## (010) monoclinic Y3Co2Sn3 surface (C2/m), film 4.3 angstroms in thickness
PBEsol results
surface energy: 1.47 J/m^2

## cubic MgZrPdZn (F-43m), neutral Zr on the Mg site, 32-atom simulation cell
PBEsol results
remark: doubtful: the average over energy may be far from the value at the Fermi level itself, and can even change the other way
density of electronic states g(E) within roughly 0.4 eV on either side of the Fermi level: 0.498 states/eV per atom

## cubic Fe12CoGe3 (Pm-3m), neutral Co on the Ge site, 32-atom cell, μi = μi(pure element)
PBEsol results
formation energy E_f: 0.49 eV

## orthorhombic MgRhCo2C (Pmmm)
r2SCAN results
unit cell dimension a: 3.805 angstrom
lattice parameter b: 3.807 angstrom
lattice parameter c: 4.017 angstrom

## Mg3La3PdAu2 (P-62m), (10-10) surface, 20.1 Å film
HSE06 results
remark: doubtful: it includes the strain energy of another functional's geometry
surface energy: 1.04 J/m^2

## BaCuO2 (P3121), neutral He interstitial, 36-atom cell
r2SCAN results
displacement d_max of the most displaced host atom: 0.125 angstrom

## (010) monoclinic Ba2Ag2Sn surface (C2/c), film 9.4 angstroms in thickness
r2SCAN results
surface energy: 0.70 J/m^2

## orthorhombic NbWIr3Co3 (Amm2), Rh at the Ir position (site 1 of 2), 1 in every 12 substituted
r2SCAN results
density of electronic states g(E) within roughly 0.4 eV on either side of the Fermi level: 0.542 states/eV per atom
electron spin polarization in an energy window around EF: -22.52 %
total spin moment ms of the cell: 11.4 μ_B
maximum local spin moment: 1.371 μ_B

## tetragonal germanium disulfide (GeS2) (I-42d), Cd at the Ge position, 1 in every 10 substituted
PBEsol results
remark: doubtful: the moment doesn't fit the electron count, so bands are partly filled on this k-mesh
total spin moment ms of the cell: 0.946 μ_B
maximum local spin moment: 0.083 μ_B

## Ba2CdB2O6 (C2/m), (100) surface, 8.5 Å film
vdW-DF-cx results
electron affinity (EA): 1.87 eV

## CaLaCo4P4 (P4/mmm), (101) surface, 10.6 Å film
PBEsol results
surface energy: 1.42 J/m^2

## CsCl-type RhIn, Ni at the Rh position, Ni doping level: 6.25%
r2SCAN results
density of electronic states g(E) within roughly 0.4 eV on either side of the Fermi level: 0.499 states/eV per atom

## orthorhombic RaSrCdSb2 (Cmc2_1)
PBEsol results
remark: without LO-TO splitting
highest-frequency Γ mode without LO–TO splitting: 151 1/cm

## (100) tetragonal Ti5WZn2 surface (I4/mmm), film 4.5 angstroms in thickness
HSE06 results
density of electronic states g(E) within roughly 0.2 eV on either side of the Fermi level: 1.045 states/eV per atom

## monoclinic In3GaAl2As6 (Pm)
HSE06 results
theoretical largest energy gap near the Fermi level: 1.164 eV
theoretical E_gap (HOMO-LUMO): 1.164 eV

## monoclinic CsRbK2Pt2Te4 (C2)
HSE06 results
harmonic mean of the directional hole effective masses: 0.611 m₀

## hexagonal Mo2Ga2C (P6_3/mmc), Si at the Ga position, 1 in every 16 substituted
r2SCAN+SOC results
remark: doubtful: it includes the strain energy of another functional's geometry
ΔE_sub: 0.02 eV

## rhombohedral Ta4Nb3C7 (R-3m)
rMS-RPBEl results
remark: doubtful: it includes the strain energy of another functional's geometry
ΔHf: -0.59 eV atom⁻¹

## CdHg4S5 (I-4)
BEEF-vdW results
ΔHf: -0.18 eV atom⁻¹

## orthorhombic ZnSiN2 (Pna21), Se substituting for Si, 1 in 8
HSEsol results
theoretical largest energy gap near the Fermi level: 2.629 eV
theoretical E_gap (HOMO-LUMO): 2.629 eV

## monoclinic Y2Al3Si2 (C2/m), Zr at the Y position, 1 in every 8 substituted
HISS results
density of electronic states g(E) within roughly 0.4 eV on either side of the Fermi level: 0.217 states/eV per atom

## (11-20) trigonal Sr2Ca4La surface (P3m1), film 3.9 angstroms in thickness
PBEsol results
surface energy: 0.57 J/m^2

## cubic Ti2MoPd (Fm-3m)
r2SCAN results
unit cell dimension a: 6.266 angstrom

## (11-20) trigonal Rb2LiRhBr6 surface (P-3m1), film 14.5 angstroms in thickness
HISS results
electron affinity (EA): 3.89 eV